Calculated properties

Calculations on an In atom (with a share of the trapped electrons; neighbours O at 2.14, 2.22 and 2.39 Å; nearest metal Ga at 3.22 Å; 4.11 Å from the defect) at interstitial H (charge -1; as a hydroxyl; nearest metals Ga at 2.3 Å, Ga at 2.5 Å, In at 2.7 Å, In at 2.9 Å and Ga at 2.9 Å) in amorphous InGaZnO4 (cooled at 3 K/ps) with HSE06 ΔSCF on r2SCAN geometries (remark: not checked against measurements; a learned potential made the glass; it may ionize in a larger cell; metals trap two of the electrons, and in HSE06 such forms are almost never as stable as charge +1; includes a lasting rearrangement of the glass; without the cell's charged background, about 0.2 eV higher per unit of positive charge) yield an In 3d binding energy relative to the average for indium in the defect-free film of -1.07 eV.